DFT (PBEsol) predicts that perovskite SrZrO3 with 1 Mg for Zr and 2 La for Sr in 8 formula units (lowest arrangement found, stress-free, space group P1, pseudocubic axes a ≤ b ≤ c, single domain at 0 K and fixed strain) (remark: not checked against measurements; the cell is polar, so this may be a frozen ferroelectric's response) has a secant permittivity along a between ±1 MV/cm of 34.9, a ΔP_a at E = 1 MV/cm (stiffer polarity) of 2.99 μC cm⁻², an energy storage density (ESD) at 1 MV/cm in the stiffer of the ±a directions of 1.49 J/cm³, a P_ind at 1 MV/cm along the more polarizable of +a and −a of 3.01 μC cm⁻² and a stored energy density ∫E dP from 0 to 1 MV/cm along a, in the softer sense of 1.50 J/cm³.
DFT-LDA gives SrZrO3 (perovskite, 8 f.u. cell, 4 Sn in place of Zr) (single stress-free SQS, space group P-1, pseudocubic axes a ≤ b ≤ c, single-domain response at 0 K and constant strain) (remark: not checked against measurements) a secant permittivity along a between ±1 MV/cm of 23.0, an induced polarization along the a axis at E = 1 MV/cm of 1.95 μC cm⁻² and a dielectric energy density under a field of 1 MV/cm applied along a of 0.97 J/cm³.